DFT results

HSE06 gives ScCuOSe [P4/nmm] a formation energy of -2.0 eV/atom.

AM05 gives Al3PdCo2 [P4/mmm] a formation energy of -0.7 eV/atom.